First-principles data

1. U2Co2In in P4/mbm: PBEsol electronic DOS in a window of about ±0.4 eV centered on the Fermi energy 2.024 states/eV per atom